Computed values

With r2SCAN+rVV10, we obtain for an antiparallel bilayer of WS2 on MoS2 midway between AbA BaB and AbA CbC stacking (stacking listed bottom to top, anions in uppercase, strained to a common in-plane lattice constant, symmetric dual-gate doping, electronic temperature 300 K, fixed atomic positions) (remark: not checked against measurements) an electronic free energy relative to AbA BaB stacking with 3×10¹³ holes per cm² of 20.68 meV per unit cell, an electronic free energy relative to AbA BaB stacking with 1×10¹³ holes per cm² of 20.26 meV per unit cell, an electronic free energy relative to AbA BaB stacking with 0.3×10¹³ holes per cm² of 20.05 meV per unit cell, an electronic free energy relative to AbA BaB stacking with no carriers of 19.95 meV per unit cell, an electronic free energy relative to AbA BaB stacking with 0.3×10¹³ electrons per cm² of 19.94 meV per unit cell and an electronic free energy relative to AbA BaB stacking with 1×10¹³ electrons per cm² of 19.92 meV per unit cell.